{"compound": "SiBr2N(CH3)2/TiSi(210) adsorption system (Si-terminated surface, crystal axes chosen so that b < c < a)", "method": "rev-vdW-DF2", "remark": "some starts fell apart, so it may be short-lived", "d(Si_ads–Ti_surf), shortest [angstrom]": 2.48, "d(Br_ads–Ti_surf), shortest [angstrom]": 2.63, "r(C–N) within the adsorbate [angstrom]": 1.46, "r(N–Si) within the adsorbate [angstrom]": 1.72, "longest Si–Br bond in the adsorbed species [angstrom]": 2.65}